Calculated properties

LDA run on Na3LiI4 (space group P-43m) finished: electron effective mass = 0.32 mₑ
r2SCAN+D3(BJ) run on tetragonal LiOH (lithium hydroxide) (space group No. 129), (001) biaxial strain, ε = +1% finished: electron effective mass = 0.68 mₑ